Simulation summary

SevenNet-0+D3(BJ) (machine-learned potential) run on ScY6GaN8 (P3m1) finished: heat of formation = -1.54 eV per atom
GLLB-SC run on Ca2BiNbO6 (C2/m), -2% [010] uniaxial strain finished: m_h* (harmonic average over directions) = 0.627 m₀
r2SCAN+rVV10 run on Zr3HfSe2Te6 (P2/m), -2.4% (010) biaxial strain finished: near-Fermi-level density of states (DOS, window half-width ≈ 0.4 eV) = 0.217 states/eV per atom, elastic strain energy = 7.434 meV atom⁻¹, mean in-plane stress (negative in compression) = -1.660 GPa
rMS-RPBEl run on hexagonal Be3N2, -1.5% (0001) biaxial strain finished: average electron effective mass = 0.34 m₀
DFT-PBEsol run on TaCoNi2 (Amm2), +1.5% (001) biaxial strain finished: cell volume per atom = 11.9 Å³ per atom
MACE-MPA-0 (machine-learned potential) run on Hf11Ru (Immm), -3.6% (010) biaxial strain finished: cell volume per atom = 21.0 Å³ per atom
PBEsol+SOC run on ZrNbC2 (P-3m1) finished: near-Fermi-level density of states (DOS, window half-width ≈ 0.4 eV) = 0.290 states/eV per atom
DFT (LDA) run on AgHgS (Ima2) finished: theoretical smallest valence-to-conduction band gap at the same k-point = 1.054 eV
HSE12 run on beta-acetonitrile (C2H3N) (Cmc2_1), at a pressure of 1 GPa finished: theoretical electronic band gap = 8.42 eV
r2SCAN+SOC run on Sc2CoAl4Ge2 (I4/mmm), -1.2% (100) biaxial strain finished: near-Fermi-level density of states (DOS, window half-width ≈ 0.2 eV) = 0.238 states/eV per atom
N12 run on V3Cr2C2N3 (R3m) finished: near-Fermi-level density of states (DOS, window half-width ≈ 0.2 eV) = 0.820 states/eV per atom, degree of spin polarisation around E_F = 24.14 %, highest spin moment of any atom = 2.376 μB
DFT-PBEsol run on Fe6InSb (P4/mmm) finished: minimum optical phonon frequency ω_min at the Γ point (imaginary modes negative) = 116.5 cm⁻¹
DFT-PBEsol run on CrPd5As (P4/mmm) (remark: not the ground state; doubtful) finished: MAE (positive for easy axis) = 0.005 meV atom⁻¹
DFT-HSE06 run on HfPtS3Te (P3m1), +3% uniaxial strain along [0001] finished: theoretical smallest valence-to-conduction band gap at the same k-point = 1.415 eV, median photon energy hν for optical transitions = 3.522 eV
SevenNet-0+D3(BJ) (machine-learned potential) run on LiScZr2O6 (R3) (remark: without LO-TO splitting) finished: highest phonon wavenumber at q = 0 (without LO–TO splitting) = 712 cm⁻¹
MACE-MPA-0 (machine-learned potential) run on BeAg2VSe4 (I-4) finished: cell volume per atom = 23.6 Å³ per atom